First-principles data

1. ZrHf2C2Si (P3m1): PBEsol computed band-gap energy 0.00 eV